Computed values

crystal  space group  case  method  result
AlB2-type MoB2  -  K-on-Mo substitution, site fraction 1/8  r²SCAN  electronic density of states near the Fermi level (within about 0.4 eV) 0.425 states/eV per atom
MoCo2Al  Fm-3m  neutral Al on the Co site, 32 atoms/cell  GGA-PBEsol  mean radial shift ⟨Δr⟩ of the defect's first neighbours (negative if inward) 0.071 Å; maximum host-atom displacement 0.082 Å